Computed values

- Sr4PdPt3As4 [C2]: rSCAN (remark: doubtful: it includes the strain energy of another functional's geometry) mixing enthalpy with respect to I41md SrPtAs and I41md SrPdAs -1.650 meV/atom
- Na3LuBr6 [R3]: PBEsol calculated min. direct gap 4.367 eV
- Mg3BeP2N6 [P1]: r²SCAN B0 179 GPa
- Au2Ag8InSb [C2/m], P = 2.5 GPa: r²SCAN (remark: doubtful) D(E) averaged from about 0.4 eV below to about 0.4 eV above EF 0.236 states/eV per atom
- Cu2SiTe3 [Cmc21]: r²SCAN lowest optical phonon frequency at Γ (imaginary shown as negative) 41.52 cm-1
- AgPdAl2 [Fm-3m]: WC D(E) averaged from about 0.2 eV below to about 0.2 eV above EF 0.205 states/eV per atom
- CaAu [Cmcm]: PBEsol average volume per atom 24.5 Å³/atom
- ScGa2N3 [Imm2], using the ScIn2N3 cell parameters: DSH calculated energy gap 2.61 eV
- Si2Ge3C [Imm2], -0.5% isotropic strain within the (001) plane: MACE-MPA-0 (machine-learned potential) lowest optical phonon frequency at Γ (imaginary shown as negative) 101.1 cm-1
- CuIn [C2/m]: PBEsol mean bond length between the Cu site and its 9 nearest neighbours 2.700 Å
- Ag2WS4 [I-42m]: SG4 (remark: doubtful: it includes the strain energy of another functional's geometry) heat of formation -0.24 eV/atom
- BeZn3Te3S [Cm]: PBEsol average volume per atom 23.9 Å³/atom
- Mg2HfZr7Zn2 [I4mm]: PBEsol B0 79 GPa
- GaAl5P3As3 [Pmm2]: r²SCAN longitudinal sound velocity vl (polycrystalline) 6.670 km s⁻¹, polycrystalline transverse sound velocity 3.836 km s⁻¹, θD^el 455.3 K
- MnCo2Ga3 [P4/mmm]: r2SCAN-L D(E) averaged from about 0.4 eV below to about 0.4 eV above EF 0.471 states/eV per atom, spin polarisation near the Fermi level -7.29 %, max. atomic spin moment ms 2.557 μ_B
- Sc4Au3In [R-3m], P = 3 GPa: r²SCAN D(E) averaged from about 0.2 eV below to about 0.2 eV above EF 0.655 states/eV per atom